gaseous MoCl5(thf), name: pentachloro(tetrahydrofuran)molybdenum by ωB97M-V//ωB97X-D3(BJ) → Mo 4d share of the orbital emptied by vertical ionization 59 %, Cl 3p share of the orbital emptied by vertical ionization 37 %, root-mean-square radius of the orbital emptied by vertical ionization 1.7 Å